DFT results

compound, system, method, remark, result
ferroelectric Pca2_1 HfO2(001) film sandwiched between W(110) electrodes under short-circuit conditions, "8 cation planes thick, bcc W strained to fit the film, abrupt single-domain model, polarization counted from cubic fluorite, with 1 O added for each outermost cation at its top interface, polarized away from the top interface", PBEsol on r2SCAN+rVV10 geometries, not checked against measurements, electron barrier shift ΔΦe at the upper interface (nonstoichiometric minus stoichiometric) 0.20 eV
a shorted capacitor of polar (Pca21) Hf0.5Zr0.5O2 (001) between Si-ended CoSi2(001) electrodes, "8 cation planes thick, ordered alloy, fluorite-type CoSi2 strained to fit the film, abrupt single-domain model, polarization counted from cubic fluorite, with 1/2 H added for each outermost cation at its top interface, polarized toward the top interface", LDA on r2SCAN+rVV10 geometries, not checked against measurements; the electrode is strained by up to 5.1%, electron barrier shift ΔΦe at the upper interface (nonstoichiometric minus stoichiometric) -0.42 eV
RuAl(110)/FE-Hf0.5Zr0.5O2(001) (Pca2_1)/RuAl(110) junction at zero bias (short circuit), "8 cation planes thick, ordered alloy, CsCl-type RuAl strained to fit the film, abrupt single-domain model, polarization counted from cubic fluorite, with 1 O added for each outermost cation at its top interface, polarized away from the top interface", r2SCAN+rVV10, not checked against measurements; an electrode reconstructed, electron barrier shift ΔΦe at the upper interface (nonstoichiometric minus stoichiometric) 0.05 eV
Pt(111)/wz-Al0.67Sc0.33N(0001)/Pt(111) heterostructure under short-circuit conditions, "8 cation planes thick, ordered alloy with zigzag chains of the rarer cation, fcc Pt strained to fit the film, single domain, with 1/3 F added for each outermost cation at its top interface, polarized away from the top interface", RPBE on r2SCAN+rVV10 geometries, not checked against measurements; an interface reacted, electron barrier shift ΔΦe at the upper interface (nonstoichiometric minus stoichiometric) 0.19 eV
ferroelectric Pca2_1 ZrO2(111) film sandwiched between Ru(0001) electrodes under short-circuit conditions, "6 cation planes thick, hcp Ru strained to fit the film, abrupt single-domain model, polarization counted from cubic fluorite, with 1/2 F added for each outermost cation at its top interface, polarized toward the top interface", PBEsol on r2SCAN+rVV10 geometries, "not checked against measurements; rough, as the potential in the film isn't linear; the film became distorted at an interface", electron barrier shift ΔΦe at the upper interface (nonstoichiometric minus stoichiometric) 0.09 eV
(001)-oriented polar orthorhombic Hf0.5Zr0.5O2 (space group Pca2_1) between short-circuited nitrogen-terminated TiN(111) electrodes, "cation-ordered alloy, 8 cation planes thick, rocksalt TiN coherently strained to the film, sharp interfaces, no domain walls, P with respect to cubic fluorite, oxygen excess of 1/2 per outermost cation at the upper interface, P away from that interface", RPBE on r2SCAN+rVV10 geometries, not checked against measurements; an electrode reconstructed; an electrode reconstructed in the reference capacitor, electron barrier shift ΔΦe at the upper interface (nonstoichiometric minus stoichiometric) 0.41 eV
ferroelectric Pca2_1 ZrO2(001) film sandwiched between Mo(110) electrodes under short-circuit conditions, "8 cation planes thick, bcc Mo strained to fit the film, abrupt single-domain model, polarization counted from cubic fluorite, with 1/2 N added for each outermost cation at its top interface, polarized toward the top interface", LDA on r2SCAN+rVV10 geometries, not checked against measurements, electron barrier shift ΔΦe at the upper interface (nonstoichiometric minus stoichiometric) -0.46 eV
a shorted capacitor of tetragonal (P4mm) BaTiO3 (001) between Pt(001) electrodes, "17 cation planes thick, ending in BaO, fcc Pt strained to fit the film, abrupt single-domain model, with Pb in place of all the outermost cations at its top interface, polarized away from the top interface", r2SCAN+rVV10, not checked against measurements, electron barrier shift ΔΦe at the upper interface (nonstoichiometric minus stoichiometric) 0.22 eV
a shorted capacitor of polar (Pca21) Hf0.5Zr0.5O2 (111) between Ru(0001) electrodes, "6 cation planes thick, ordered alloy, hcp Ru strained to fit the film, abrupt single-domain model, polarization counted from cubic fluorite, with In in place of all the outermost cations and 1/2 O removed for each outermost cation at its top interface, polarized away from the top interface", r2SCAN+rVV10, not checked against measurements, electron barrier shift ΔΦe at the upper interface (nonstoichiometric minus stoichiometric) 0.85 eV
ferroelectric Pca2_1 HfO2(001) film sandwiched between Mo(110) electrodes under short-circuit conditions, "8 cation planes thick, bcc Mo strained to fit the film, abrupt single-domain model, polarization counted from cubic fluorite, with 1 O added for each outermost cation at its top interface, polarized away from the top interface", LDA on r2SCAN+rVV10 geometries, not checked against measurements, electron barrier shift ΔΦe at the upper interface (nonstoichiometric minus stoichiometric) 0.33 eV
ferroelectric Pca2_1 Hf0.5Zr0.5O2(001) film sandwiched between W(110) electrodes under short-circuit conditions, "8 cation layers thick, ordered alloy, bcc W strained to match the film, abrupt single-domain model, polarization referenced to cubic fluorite, top interface with all outermost cations replaced by La and 1/2 O removed per outermost cation, polarization pointing away from that interface", r2SCAN+rVV10, not checked against measurements, electron barrier shift ΔΦe at the upper interface (nonstoichiometric minus stoichiometric) 0.73 eV
(001)-oriented polar orthorhombic Hf0.5Zr0.5O2 (space group Pca2_1) between short-circuited oxygen-terminated IrO2(100) electrodes, "8 cation planes thick, ordered alloy, rutile IrO2 strained to fit the film, abrupt single-domain model, polarization counted from cubic fluorite, with 1/2 O added and 1/2 H added for each outermost cation at its top interface, polarized toward the top interface", PBEsol on r2SCAN+rVV10 geometries, not checked against measurements; sensitive to spin; the reference film became distorted at an interface, electron barrier shift ΔΦe at the upper interface (nonstoichiometric minus stoichiometric) 1.81 eV
Pt(111)/wz-AlN(0001)/Pt(111) heterostructure under short-circuit conditions, "8 cation planes thick, fcc Pt strained to fit the film, abrupt single-domain model, with 1 N removed and 1 O added for each outermost cation at its top interface, polarized toward the top interface", LDA on r2SCAN+rVV10 geometries, not checked against measurements; an electrode reconstructed; an electrode reconstructed in the reference capacitor, electron barrier shift ΔΦe at the upper interface (nonstoichiometric minus stoichiometric) -2.46 eV
(001)-oriented SrRuO3/P4mm-PbTiO3/SrRuO3 heterostructure with SrO-terminated electrodes under short-circuit boundary conditions, "17 cation planes thick, ending in TiO2, cubic perovskite SrRuO3 strained to fit the film, abrupt single-domain model, with Al in place of all the outermost cations at its top interface, polarized toward the top interface, reached by spontaneous reversal from the opposite polarity", PBEsol on r2SCAN+rVV10 geometries, "not checked against measurements; sensitive to spin; carriers spilled into the film in r2SCAN+rVV10, so barriers and fields reflect a pinned band edge, not the interface; sensitive to spin in the reference capacitor; a band edge is near the Fermi level in r2SCAN+rVV10, so carriers may spill into the film in the reference capacitor", shift of the top interface's electron barrier from the stoichiometric interface's (with the stoichiometric capacitor polarized the opposite way) -0.38 eV
short-circuited TiN(111)/wz-AlN(0001)/TiN(111) heterostructure with each electrode terminated by its Ti plane, "8 cation planes thick, rock-salt TiN strained to fit the film, abrupt single-domain model, with 2/3 N added for each outermost cation at its top interface, polarized away from the top interface", r2SCAN+rVV10, not checked against measurements; an electrode reconstructed; sensitive to spin in the reference capacitor, electron barrier shift ΔΦe at the upper interface (nonstoichiometric minus stoichiometric) 1.01 eV
a shorted capacitor of polar (Pca21) HfO2 (001) between Ti-ended TiN(111) electrodes, "8 cation planes thick, rock-salt TiN strained to fit the film, abrupt single-domain model, polarization counted from cubic fluorite, with 1 O added for each outermost cation at its top interface, polarized toward the top interface", PBEsol on r2SCAN+rVV10 geometries, not checked against measurements, electron barrier shift ΔΦe at the upper interface (nonstoichiometric minus stoichiometric) -0.36 eV
a shorted capacitor of tetragonal (P4mm) BaTiO3 (001) between RuO2-ended SrRuO3(001) electrodes, "17 cation planes thick, ending in BaO, cubic perovskite SrRuO3 strained to fit the film, abrupt single-domain model, with La in place of all the outermost cations at its top interface, polarized away from the top interface, reached by spontaneous reversal from the opposite polarity", TASK on r2SCAN+rVV10 geometries, "not checked against measurements; sensitive to spin; a band edge is near the Fermi level in r2SCAN+rVV10, so carriers may spill into the film; sensitive to spin in the reference capacitor", shift of the top interface's electron barrier from the stoichiometric interface's (with the stoichiometric capacitor polarized the opposite way) 0.07 eV
a shorted capacitor of wurtzite Al0.67Sc0.33N (0001) between W(110) electrodes, "8 cation planes thick, ordered alloy with zigzag chains of the rarer cation, bcc W strained to fit the film, abrupt single-domain model, with 1/3 N added for each outermost cation at its top interface, polarized toward the top interface", PBEsol on r2SCAN+rVV10 geometries, not checked against measurements, electron barrier shift ΔΦe at the upper interface (nonstoichiometric minus stoichiometric) 0.09 eV
short-circuited TiN(111)/wz-Al0.67Sc0.33N(0001)/TiN(111) heterostructure with each electrode terminated by its Ti plane, "8 cation planes thick, ordered alloy with zigzag chains of the rarer cation, rock-salt TiN strained to fit the film, single domain, with Y in place of all the outermost cations at its top interface, polarized away from the top interface", RPBE on r2SCAN+rVV10 geometries, "not checked against measurements; the electrode is strained by up to 5.6%; carriers spilled into the film in r2SCAN+rVV10, so barriers and fields reflect a pinned band edge, not the interface", electron barrier shift ΔΦe at the upper interface (nonstoichiometric minus stoichiometric) -1.32 eV
ferroelectric Pca2_1 Hf0.5Zr0.5O2(001) film sandwiched between Mo(110) electrodes under short-circuit conditions, "8 cation planes thick, ordered alloy, bcc Mo strained to fit the film, abrupt single-domain model, polarization counted from cubic fluorite, with Ti in place of all the outermost cations at its top interface, polarized toward the top interface", TASK on r2SCAN+rVV10 geometries, not checked against measurements, electron barrier shift ΔΦe at the upper interface (nonstoichiometric minus stoichiometric) 0.80 eV
(001)-oriented polar orthorhombic Hf0.5Zr0.5O2 (space group Pca2_1) between short-circuited tantalum-terminated TaN(111) electrodes, "cation-ordered alloy, 8 cation planes thick, rocksalt TaN coherently strained to the film, sharp interfaces, no domain walls, P with respect to cubic fluorite, hydrogen excess of 1/2 per outermost cation at the upper interface, P away from that interface", PBEsol on r2SCAN+rVV10 geometries, not checked against measurements; an electrode reconstructed in the reference capacitor, electron barrier shift ΔΦe at the upper interface (nonstoichiometric minus stoichiometric) -0.08 eV